{"formula": "monoclinic In2SeS", "sg": "P2/m, No. 10", "xc": "optB88-vdW", "remark": "doubtful: it includes the strain energy of another functional's geometry", "ΔE_mix vs. R-3m InS and R-3m InSe [meV atom⁻¹]": 2.811}
{"formula": "triclinic BaAg2HfSeS3", "sg": "P1, No. 1", "xc": "PBEsol", "atomic volume [Å3/atom]": 25}
{"formula": "rhombohedral Lu2AgC", "sg": "R-3m, No. 166", "xc": "HISS", "N(E) within ~0.2 eV of E_F [states/eV per atom]": 0.747, "average v_F [10⁵ m/s]": 3.817}
{"formula": "hexagonal Ba3AlN3", "sg": "P6_3/m, No. 176", "xc": "LDA", "atomic volume [Å3/atom]": 22}
{"formula": "rhombohedral LuScB2O6", "sg": "R-3, No. 148", "case": "-1% uniaxial strain along [0001]", "xc": "HSE06", "calculated VBM–CBM gap [eV]": 6.6}
{"formula": "tetragonal PbCaF4", "sg": "P4/mmm, No. 123", "xc": "GLLB-SC", "effective mass of electrons [m_e]": 0.92}
{"formula": "tetragonal AgScSe2", "sg": "I-42d, No. 122", "xc": "TASK", "remark": "doubtful", "orientationally averaged effective hole mass (harmonic average) [m_e]": 1.530}
{"formula": "tetragonal VNi2Al3", "sg": "P4/mmm, No. 123", "xc": "HSE03+SOC", "calculated VBM–CBM gap [eV]": 0.0}